First-principles data

| compound | functional | remark | result |
|---|---|---|---|
| gas-phase dissociative electron attachment e⁻ + SiMe2(SMe) → SiMe2 + SMe⁻ | PBE0-D3(BJ)//ωB97X-D3(BJ) | not checked against measurements | thermochemical threshold at 0 K 1.18 eV |
| CH$_3$OH* → CH$_3$* + OH* on Al-terminated Al$_3$Ti(110) | RPBE//rev-vdW-DF2 | - | activation barrier relative to the adsorbed reactant 1.15 eV; transition-state energy relative to the gas-phase reactant 0.90 eV |